Simulation summary

1. YRhInGa4 in P4/mmm, neutral In-on-Rh antisite, 28-atom cell: DFT-r2SCAN density of states within about 0.4 eV of the Fermi level 0.333 states/eV per atom
2. AgPtCu10 in I4/mmm: HISS density of states within about 0.4 eV of the Fermi level 0.195 states/eV per atom
3. face-centered cubic Ir, substitutional cobalt atom (Co_{Ir}), dopant: Co, 6.25%: DFT-PBEsol (remark: doubtful: the k-mesh, or the interpolation on it, may be too coarse) density of states within about 0.4 eV of the Fermi level 0.975 states/eV per atom
4. Ta5Nb2C7 in R-3m, Cl substituting for C (site 3 of 4), 14.3% Cl: TM density of states within about 0.4 eV of the Fermi level 0.322 states/eV per atom
5. tetragonal Cu5SnAs in P4/mmm, no. 123, arsenic-site phosphorus (P_{As}), 1 out of 4: r2SCAN+SOC density of states within about 0.4 eV of the Fermi level 0.259 states/eV per atom
6. Heusler MnCo2Si in Fm-3m, no. 225, silicon-site silver (Ag_{Si}), 1 out of 8: BEEF-vdW density of states within about 0.4 eV of the Fermi level 0.436 states/eV per atom, spin polarisation near the Fermi level 63.83 %, net spin moment of the cell 37.05 μB, largest spin moment on one atom 3.038 μB
7. ScPtPdIn in F-43m, Ge substituting for In, 1 in 8: r2SCAN+SOC density of states within about 0.4 eV of the Fermi level 0.455 states/eV per atom
8. orthorhombic Ti8Ru6CuAg in Fmm2, no. 42: DFT-PBEsol density of states within about 0.4 eV of the Fermi level 0.635 states/eV per atom, energy of mixing from Ti4Ru3Cu and Ti4Ru3Ag in the Fmmm structure 0.013 meV/atom
9. tetragonal Ir4Ru5 in I4/mmm, no. 139: AM05 density of states within about 0.4 eV of the Fermi level 0.916 states/eV per atom
10. tetragonal La2BiO2 in I4/mmm, no. 139: TM density of states within about 0.4 eV of the Fermi level 0.160 states/eV per atom
11. Sb4As2Te3S in Cm: rev-vdW-DF2 density of states within about 0.4 eV of the Fermi level 0.228 states/eV per atom, energy of mixing from Sb2AsS2 and Sb2AsTe2 in the C2/m structure 13.82 meV/atom
12. tetragonal La8As5P in I-4, no. 82, neutral arsenic vacancy (V_{As}) (site 2 of 2), simulation box of 28 atoms: HSE03 density of states within about 0.4 eV of the Fermi level 0.815 states/eV per atom
13. monoclinic Y5ZrN6 in C2/m, no. 12, nitrogen-site boron (B_{N}) (site 1 of 2), 1 out of 18: DFT-HSE06 density of states within about 0.4 eV of the Fermi level 0.087 states/eV per atom
14. hexagonal CaLaPd4Ge2 in P-6m2, no. 187, germanium-site aluminum (Al_{Ge}), 1 out of 8: SG4 density of states within about 0.4 eV of the Fermi level 0.571 states/eV per atom
15. Zr3Pd2Al in P4/mmm, Ta substituting for Zr (next to 4 Al, 4 Pd and 4 Zr), 1 in 12: r2SCAN+SOC density of states within about 0.4 eV of the Fermi level 0.847 states/eV per atom
16. tetragonal In2AsSb in P4/nmm, no. 129, arsenic-site nitrogen (N_{As}), 1 out of 8: DFT-PBEsol density of states within about 0.4 eV of the Fermi level 0.377 states/eV per atom
17. Ti11Sb5 in C2: DFT-HSE06 density of states within about 0.4 eV of the Fermi level 0.642 states/eV per atom
18. orthorhombic Nb2Pd4InGa in Pmmm, no. 47, palladium-site lithium (Li_{Pd}), 1 out of 16: DFT-PBEsol density of states within about 0.4 eV of the Fermi level 0.634 states/eV per atom
19. tetragonal Nb3Ru7Ir2 in P-4m2, no. 115, neutral ruthenium vacancy (V_{Ru}) (site 4 of 4), simulation box of 48 atoms: DFT-r2SCAN density of states within about 0.4 eV of the Fermi level 0.936 states/eV per atom
20. tetragonal Pd5AuCu2 in I4/mmm, no. 139, copper-site nickel (Ni_{Cu}), 1 out of 8: r2SCAN+rVV10 density of states within about 0.4 eV of the Fermi level 0.848 states/eV per atom, spin polarisation near the Fermi level -9.08 %, largest spin moment on one atom 1.147 μB
21. hexagonal Sb2Te: r2SCAN+rVV10+SOC (remark: doubtful) density of states within about 0.4 eV of the Fermi level 0.148 states/eV per atom
22. Cu8Sn in I4/mmm, neutral Cu vacancy (next to 10 Cu and 2 Sn), 27-atom cell: DFT-HSE06 density of states within about 0.4 eV of the Fermi level 0.226 states/eV per atom
23. Ag2AlTe3 in Cc, neutral Al vacancy, 36-atom cell: DFT-PBEsol density of states within about 0.4 eV of the Fermi level 0.539 states/eV per atom
24. monoclinic Sr3YPd8 in Cm, no. 8: EV93 density of states within about 0.4 eV of the Fermi level 0.502 states/eV per atom